Calculations on the reaction O-H* + CoCp2 → O-Co(C5H5)* + CpH (first ligand exchange) on hydroxylated monoclinic HfO2(-111) with 2.3 terminal and 2.3 bridging OH/nm² (1.31 nm² surface cell) with r2SCAN+rVV10 (remark: its electronic state is in doubt) yield a length of the new Co-O bond in the product of 1.96 Å.